Simulation summary

Task: estimate the PBE+D3(BJ) result for trigonal HfTeSe [P3m1].
Answer: density of states within about 0.2 eV of the Fermi level 0.215 states/eV per atom and mean Fermi velocity 4.175 10⁵ m/s

Task: estimate the LDA result for orthorhombic TaIrO₄ [Cmmm].
Answer: density of states within about 0.2 eV of the Fermi level 0.267 states/eV per atom

Task: estimate the GGA-PBE result for Au2Cu2In3Sn [Pmm2] (+1% biaxial strain in the (001) plane, other dimensions held).
Answer: density of states within about 0.2 eV of the Fermi level 0.342 states/eV per atom, energy relative to the unstrained cell 1.731 meV/atom and mean in-plane stress, positive in tension 1.345 GPa

Q: What does TPSS give for trigonal HfTi₂N₃ [P-3m1]?
A: The density of states within about 0.2 eV of the Fermi level is 0.357 states/eV per atom.

Q: What does GFN1-xTB (tight binding) give for silicon-II (+1.2% [110] uniaxial strain)?
A: The density of states within about 0.2 eV of the Fermi level is 0.529 states/eV per atom, the mean Fermi velocity is 8.153 10⁵ m/s, the energy relative to the unstrained cell is 1.347 meV/atom and the uniaxial stress, positive in tension is 2.324 GPa.

Task: estimate the GGA-PBE result for Hf2ZrMoN4 [P4mm] (at 2 GPa).
Answer: density of states within about 0.2 eV of the Fermi level 0.474 states/eV per atom

Task: estimate the GGA-PBEsol result for LaAu2 [P6/mmm].
Answer: density of states within about 0.2 eV of the Fermi level 0.811 states/eV per atom and mean Fermi velocity 4.621 10⁵ m/s

Q: What does AM05 give for cubic IrIn [Pm-3m] ((001) plane strained biaxially by +2%)?
A: The density of states within about 0.2 eV of the Fermi level is 0.553 states/eV per atom, the mean Fermi velocity is 3.661 10⁵ m/s, the energy relative to the unstrained cell is -0.652 meV/atom and the mean in-plane stress, positive in tension is 1.622 GPa.

Q: What does r²SCAN give for rhombohedral Nb₃Mo₃PtAl [R3] (+1% [0001] uniaxial strain)?
A: The density of states within about 0.2 eV of the Fermi level is 1.211 states/eV per atom.

Q: What does LDA give for tetragonal SbBP₂ [P-4m2]?
A: The density of states within about 0.2 eV of the Fermi level is 0.319 states/eV per atom.

Task: estimate the revPBE result for rock-salt silicon carbide [Fm-3m] (uniaxially strained by +3.6% along [111], zero transverse strain).
Answer: density of states within about 0.2 eV of the Fermi level 0.161 states/eV per atom and mean Fermi velocity 5.838 10⁵ m/s

Task: estimate the SCAN result for W3GeSi5 [Fmm2] (at 12 GPa) (remark: doubtful: the average over energy may be far from the value at the Fermi level itself, and can even change the other way).
Answer: density of states within about 0.2 eV of the Fermi level 0.064 states/eV per atom